With DFT (r2SCAN), we obtain for the (110) surface of FeBi2F8 (C2/m) (11.5 Å film) a surface energy σ of 0.5 J/m2.